First-principles data

Compound & Symmetry & Functional & Result \\
\hline
CuZn5 & P-62m & r²SCAN & volume 13 Å³ per atom \\
Y2CoPtO6 & P21/c & r²SCAN+U & elastic constant (C44) 88.9 GPa; elastic constant (C55) 51.8 GPa; elastic constant (C66) 67.4 GPa; elastic constant (C15) 7.9 GPa; elastic constant (C25) 4.8 GPa; elastic constant (C35) -12.9 GPa \\
CaY2In9 & P4/mmm & r²SCAN & interband ε2 (0.5 eV) 38; interband ε2 (0.75 eV) 42; interband ε2 (1 eV) 51; interband ε2 (1.25 eV) 45; interband ε2 (1.5 eV) 41; interband ε2 (2 eV) 23 \\
F$_6$MgMoNa & P$\bar{3}$1c, trigonal & r²SCAN+U & electron mass (in the ab plane) 1.9 m_e; electron mass (along c) 2.7 m_e \\
Fe2GaCl8 & Cm & r²SCAN+U+rVV10 & effective density of valence states at 300 K 4.3e+20 per cm³; distance to the next valence band of its spin 0.77 eV; distance to the valence top of the other spin 0.52 eV \\
Ca2SbF & Cmce & r²SCAN+rVV10 & energy above hull 83 meV/atom; cohesive energy 4.33 eV/atom; density 3.70 g/cm³; formation energy with spin-orbit coupling -2.306 eV/atom \\
NiRhY$_3$ & P2$_1$/m, monoclinic & r²SCAN & energy of formation -0.5 eV per atom \\
CoO$_5$PaSr & C2/c, monoclinic & r²SCAN+U & net moment 0.0 μB per atom \\
AlScZnZr & P4mm, tetragonal & r²SCAN & volume 19 Å³ per atom \\
Br$_6$HfNaRb & P$\bar{3}$1c, trigonal & HSE06 & calculated band gap 4.7 eV \\
Cd$_3$FeY$_{10}$ & P6$_3$/mmc, hexagonal & r²SCAN & shear modulus 26.1 GPa; Young's modulus 66.7 GPa; Poisson ratio 0.28; density 5.39 g/cm³; hydrostatic bulk modulus 50.2 GPa; universal anisotropy index 0.04 \\
bismuth bromide (BiBr$_3$) & C2/m, monoclinic & r²SCAN & r2SCAN gap without the coupling 3.06 eV \\